First-principles data

According to r²SCAN, diffusion of the pair of substitutional As and a vacancy on Si sites along the (110) twin boundary in MnP-type NiSi (remark: not checked against measurements) has an energy of the defect at the boundary minus that of the same defect in bulk NiSi of -0.76 eV.